Crystal  Space group  System  Theory  Result
MgZn5S4Se2  P3m1  Cl substituting for Se (next to 3 Mg and 1 Zn), 1 in 6  DFT (r2SCAN)  lattice parameter a 3.909 Å; lattice parameter c 19.39 Å; average distance from the impurity site to the 4 nearest atoms 2.665 Å; ΔV/V (per-atom volumes) 1.493 %
monoclinic Sr5Ca3Si4  Pm, no. 6  scandium substitutional on strontium (site 3 of 5), site fraction 1/10  DFT (r2SCAN)  lattice parameter a 7.932 Å; cell parameter along the b axis 4.939 Å; lattice parameter c 9.269 Å; average distance from the impurity site to the 11 nearest atoms 3.545 Å; ΔV/V (per-atom volumes) -2.558 %
SrAuZn2Sn  I4mm  Ge substituting for Sn, 11.1% Ge  DFT (r2SCAN)  lattice parameter a 4.468 Å; lattice parameter c 11.23 Å; average distance from the impurity site to the 5 nearest atoms 2.574 Å; ΔV/V (per-atom volumes) -1.057 %
tetragonal La2InSi2  P4/mbm, no. 127  -  DFT (r2SCAN)  lattice parameter a 7.530 Å; lattice parameter c 4.497 Å
B20 RuGe  -  silicon substitutional on ruthenium, site fraction 1/16  DFT (r2SCAN)  lattice parameter a 4.868 Å; average distance from the impurity site to the 13 nearest atoms 2.810 Å; ΔV/V (per-atom volumes) 0.827 %
ZrTaC2  C2/m  -  DFT-PBEsol  lattice parameter a 10.66 Å; cell parameter along the b axis 3.213 Å; lattice parameter c 5.571 Å; crystal density 10.48 g/cm^3; average nearest-neighbour interatomic distance 2.251 Å; β (conventional cell) 100.2 degrees
monoclinic Y2PtZn5  P21/m, no. 11  -  DFT (r2SCAN)  lattice parameter a 4.140 Å; cell parameter along the b axis 8.881 Å; lattice parameter c 8.267 Å
monoclinic LaNi2O4  C2/c, no. 15  yttrium substitutional on lanthanum, site fraction 1/4  DFT (r2SCAN)  lattice parameter a 8.101 Å; cell parameter along the b axis 9.645 Å; lattice parameter c 5.726 Å; average distance from the impurity site to the 8 nearest atoms 2.376 Å; ΔV/V (per-atom volumes) -2.567 %
Rh3CuAl4  Pmmm  Ni substituting for Cu, 1 in 4  DFT (r2SCAN)  lattice parameter a 2.956 Å; cell parameter along the b axis 4.208 Å; lattice parameter c 8.432 Å; average distance from the impurity site to the 8 nearest atoms 2.546 Å; ΔV/V (per-atom volumes) -0.508 %
rhombohedral CdGaAsS  R3m, no. 160  -  DFT (r2SCAN)  lattice parameter a 4.049 Å; lattice parameter c 20.21 Å
rhombohedral V6WO12  R-3, no. 148  -  DFT (r2SCAN)  lattice parameter a 8.934 Å; lattice parameter c 8.299 Å
tetragonal Heusler MnRh2Sb  -  iron substitutional on manganese, site fraction 1/8  DFT (r2SCAN)  lattice parameter a 4.141 Å; lattice parameter c 7.118 Å; average distance from the impurity site to the 12 nearest atoms 2.775 Å; ΔV/V (per-atom volumes) -0.265 %
tetragonal ReSSe  I-4m2, no. 119  arsenic substitutional on sulfur, site fraction 1/8  DFT (r2SCAN)  lattice parameter a 6.868 Å; lattice parameter c 9.736 Å; average distance from the impurity site to the 3 nearest atoms 2.455 Å; ΔV/V (per-atom volumes) 0.547 %
triclinic AgSe2O5  P-1, no. 2  copper substitutional on silver, site fraction 1/4  rVV10  lattice parameter a 5.521 Å; cell parameter along the b axis 6.743 Å; lattice parameter c 7.547 Å; average distance from the impurity site to the 4 nearest atoms 1.962 Å; ΔV/V (per-atom volumes) -1.751 %
W2Mo2S3Te5  P3m1  -  r2SCAN+rVV10  lattice parameter a 3.396 Å; lattice parameter c 27.09 Å
triclinic SnGe2Si5  P1, no. 1  boron substitutional on silicon (site 4 of 5), site fraction 1/30  DFT (r2SCAN)  lattice parameter a 3.957 Å; cell parameter along the b axis 6.863 Å; lattice parameter c 6.877 Å; average distance from the impurity site to the 4 nearest atoms 2.151 Å; ΔV/V (per-atom volumes) -1.828 %
trigonal InAl3P2As2  P3m1, no. 156  selenium substitutional on phosphorus (next to 1 Al and 3 In), site fraction 1/18  DFT (r2SCAN)  lattice parameter a 4.015 Å; lattice parameter c 13.21 Å; average distance from the impurity site to the 4 nearest atoms 2.625 Å; ΔV/V (per-atom volumes) 0.386 %
orthorhombic Zn4SSe2Te  Amm2, no. 38  -  hybrid DFT (HSE06)  lattice parameter a 4.065 Å; cell parameter along the b axis 8.134 Å; lattice parameter c 11.49 Å
orthorhombic CsRb2MgBr5  Immm, no. 71  -  hybrid DFT (HSE06)  lattice parameter a 5.317 Å; cell parameter along the b axis 8.001 Å; lattice parameter c 16.07 Å; crystal density 3.536 g/cm^3; average nearest-neighbour interatomic distance 2.977 Å; shortest interatomic distance d_min 2.659 Å
hexagonal NbSe2 (niobium diselenide)  P63/mmc, no. 194  lithium substitutional on niobium (site 1 of 2), site fraction 1/12  r2SCAN+D3(BJ)  lattice parameter a 3.496 Å; lattice parameter c 24.62 Å; average distance from the impurity site to the 6 nearest atoms 2.591 Å; ΔV/V (per-atom volumes) 0.005 %
orthorhombic TiCuAl  Imma, no. 74  -  DFT (r2SCAN)  lattice parameter a 4.949 Å; cell parameter along the b axis 5.081 Å; lattice parameter c 6.908 Å
tetragonal Fe2CoCuN  P4/mmm, no. 123  -  DFT-PBEsol  lattice parameter a 3.685 Å; lattice parameter c 3.682 Å
hexagonal Mo3Ru2Ni  P-6m2, no. 187  -  DFT (r2SCAN)  lattice parameter a 2.734 Å; lattice parameter c 13.07 Å; crystal density 10.77 g/cm^3; average nearest-neighbour interatomic distance 2.671 Å; shortest interatomic distance d_min 2.622 Å
orthorhombic In8PAs7  Pmm2, no. 25  carbon substitutional on arsenic (site 5 of 5), site fraction 1/14  DFT (r2SCAN)  lattice parameter a 4.246 Å; cell parameter along the b axis 8.468 Å; lattice parameter c 12.10 Å; average distance from the impurity site to the 4 nearest atoms 2.234 Å; ΔV/V (per-atom volumes) -3.377 %